{"compound": "ordered KGe₀.₅Si₀.₅B₃", "space_group": "R3m, No. 160", "method": "HSE06", "calculated direct band gap [eV]": 3.29}
{"compound": "tungsten technetium oxide (WTc₂O₇)", "space_group": "I-4m2, No. 119", "system": "double counting: following, bands: r2scan, kelvin: 600", "method": "r²SCAN+DMFT at 600 K, paramagnetic", "Eg (DMFT, paramagnetic) [eV]": 0.0, "effective mass enhancement from dynamical mean-field theory": 1.29, "electronic specific heat coefficient γ per formula unit from dynamical mean-field theory [mJ/(mol K²)]": 7.2, "largest long-time local moment (z component, paramagnetic DMFT) [μB]": 0.36, "largest single-axis instantaneous local moment from dynamical mean-field theory [μB]": 1.73}
{"compound": "MgZr(BO3)2", "space_group": "P312", "method": "r²SCAN", "magnetization M [μB/atom]": 0.00}
{"compound": "chromium manganese hydride (Cr₂Mn₃H₅)", "space_group": "P4/m, No. 83", "method": "r²SCAN", "formation enthalpy [eV per atom]": -0.01}
{"compound": "ordered Ta₀.₂₅Nb₀.₇₅Mn₂Sn", "space_group": "Pm-3m, No. 221", "method": "PBEsol", "crystallographic density Dx [g/cm³]": 10.04, "energy relative to competing phases [meV/atom]": 102, "DOS at the Fermi level [per eV per atom]": 0.81}
{"compound": "KCN", "space_group": "C2/m", "method": "an optimally tuned hybrid", "calculated band gap Eg [eV]": 5.56}
{"compound": "ordered Sr₀.₅Ca₀.₅NdCo₂", "space_group": "Pm, No. 6", "method": "r²SCAN", "shear modulus μ [GPa]": 15, "modulus of elasticity [GPa]": 40}
{"compound": "iridium molybdenum oxide (IrMoO₆)", "space_group": "R-3, No. 148", "method": "r²SCAN+U", "crystallographic density Dx [g/cm³]": 6.26, "energy relative to competing phases [meV/atom]": 104, "DOS at the Fermi level [per eV per atom]": 0.15}
{"compound": "NH4CrCl3", "space_group": "Pnma", "method": "r²SCAN+rVV10", "crystallographic density Dx [g/cm³]": 2.46, "energy relative to competing phases [meV/atom]": -10, "cohesive energy [eV per atom]": 3.39}
{"compound": "CoFeVO5", "space_group": "C2/c", "method": "r²SCAN+U", "maximal altermagnetic spin-splitting energy [eV]": 0.40, "mean altermagnetic band splitting [eV]": 0.094, "altermagnetic (AM) stabilisation energy ΔE = min(E_non-AM) − min(EAM) [meV per magnetic atom]": 12.7}
{"compound": "NiCuCd₂Zn₂ intermetallic", "space_group": "Amm2, No. 38", "method": "r²SCAN+rVV10", "shear modulus μ [GPa]": 53, "modulus of elasticity [GPa]": 139}
{"compound": "Co2Sb2O5", "space_group": "P-1", "method": "r²SCAN+U+rVV10", "volume [A^3/atom]": 15.4}